We ran PET-OMAD-S (machine-learned potential) on the (010) surface of CuGeSiP<sub>3</sub> [Cm] (7.5-Å-thick slab) and found that its surface energy σ is 0.9 J m⁻². We ran r2SCAN on the (110) surface of Ru<sub>4</sub>Pt<sub>3</sub> [I4/mmm] (3.8-Å-thick slab) and found that its surface energy σ is 2.7 J m⁻². When the (110) surface of CoNi<sub>3</sub> [P4/mmm] (3.5-Å-thick slab) is calculated with PBEsol, the surface energy σ is 2.7 J m⁻². When the (010) surface of Y<sub>6</sub>PtZn<sub>5</sub> [Cmmm] (7.4-Å-thick slab) is calculated with r²SCAN+SOC (remark: doubtful: it includes the strain energy of another functional's geometry), the surface energy σ is 1.2 J m⁻².